DFT results

When rock-salt titanium monocarbide (uniaxially strained by -1% along [001]) is calculated with GFN1-xTB (tight binding) (remark: without LO-TO splitting), the highest zone-center phonon frequency is 413 cm-1.

When NiAl6 (#166) (biaxially strained by -1.2% in the (0001) plane) is calculated with SevenNet-l3i5 (machine-learned potential), the energy relative to the unstrained cell is 1.709 meV/atom and the mean in-plane stress, positive in tension is -1.594 GPa.

We ran rSCAN on MgZn4S3Se2 (#160) (biaxially strained by -1.6% in the (0001) plane) and found that its hole mass (harmonic mean over directions) is 0.416 m_e.

When Ta4C3N (#42) (strained +3.38% in shear between [100] and [010]) is calculated with WC, the density of states at the Fermi level is 0.610 states/eV per atom.

When WTiSi2 (#166) is calculated with DFT (PBE), the formation energy is 0.00 eV/atom.

When lanthanum copper oxysulfide (#129) (biaxially strained by +1% in the (001) plane) is calculated with DFT (PBEsol), the energy relative to the unstrained cell is 1.574 meV/atom and the mean in-plane stress, positive in tension is 1.622 GPa.

We ran PET-OMAD-S (machine-learned potential) on InBSb2 (P-4m2) (+2% biaxial strain in the (001) plane, other dimensions held) and found that its lowest optical phonon at the zone centre (negative if imaginary) is 73.67 cm⁻¹.

We ran r2SCAN meta-GGA on MnS (P4/nmm) (at 2 GPa) and found that its net magnetic moment is 0.72 μB/atom.

We ran HSE06 hybrid DFT on PZT 50/50 (#99) (under biaxial strain of +2.4% in the (001) plane, other dimensions fixed) and found that its theoretical smallest direct gap is 3.406 eV.

When Mn2ZrTiO6 (#146) (uniaxially strained by +1.5% along [1-100]) is calculated with LDA+U, the net magnetic moment is 0.00 μB/atom.

When PdPt3 (#225) is calculated with PET-OMat-S (machine-learned potential), the formation energy is 0.05 eV/atom.

We ran r2SCAN meta-GGA on InGaY2N4 (#6) and found that its volume is 15.8 Å³/atom.

When W3TeO12 (#38) is calculated with PET-OMAD-S (machine-learned potential), the volume is 14.0 Å³/atom.

When Cd6S3Se2Te (Cm) (+1.6% uniaxial strain along [010]) is calculated with DFT (PBE), the theoretical band gap is 0.51 eV.

When manganese(II) selenide (#166) is calculated with r2SCAN meta-GGA, the largest spin moment on one atom is 4.198 μB.

We ran DFT (PBEsol) on Hf2VNbSi4 (#47) and found that its density of states within about 0.2 eV of the Fermi level is 0.570 states/eV per atom.